Simulation summary

| Compound | Symmetry | Case | Functional | Result |
|---|---|---|---|---|
| ordered LuTa0.5Nb0.5O4 | P2 | - | DFT (PBEsol) | bulk modulus 160 GPa |
| Au4Ag3 | I4/mmm | - | vdW-DF3-opt2 | density of states within about 0.2 eV of the Fermi level 0.299 states/eV per atom |
| IrIn2 | C2/m | - | DFT (PBEsol) | bulk modulus 110 GPa |
| Al5N2As3 | R3m | on the lattice of Al5N2P3 | HSEsol | calculated band gap 0.0 eV |
| Pb3GeO6 | R-3 | - | DFT (PBEsol) | volume 13 Å³/atom |
| Li2RaGeSe4 | I-42m | +0.8% biaxial strain in the (001) plane | PET-MAD-S 1.6 (machine-learned potential) | energy relative to the unstrained cell 0.514 meV/atom; mean in-plane stress, positive in tension 0.368 GPa |
| ordered In0.5Al0.5P0.25Sb0.75 | P3m1 | - | r2SCAN meta-GGA | lowest optical phonon at the zone centre (negative if imaginary) 29.39 cm⁻¹; mean lattice thermal conductivity at 300 K 7.735 W/(m K); mean lattice thermal conductivity at 300 K with a single isotope of each element 7.776 W/(m K) |
| ordered In2S0.5Se0.5 | C2/m | +2% biaxial strain in the (001) plane, other dimensions held | DFT (PBEsol) | density of states within about 0.2 eV of the Fermi level 0.306 states/eV per atom; energy relative to the unstrained cell 4.312 meV/atom; mean in-plane stress, positive in tension 1.319 GPa |